1. oxygen vacancy in amorphous InGaZnO₄ (cooling rate 3 K/ps), average over samples, Fermi energy at the conduction band bottom, with respect to ½O₂: DFT-HSE06 (remark: a learned potential made the glass; not checked against measurements) formation energy at the most stable site (charge +2) 2.17 eV, formation energy at the most stable site (charge 0) 2.60 eV